With BEEF-vdW, we obtain for Al4NP2Sb (P-4m2, no. 115) a calculated direct band gap of 0.228 eV.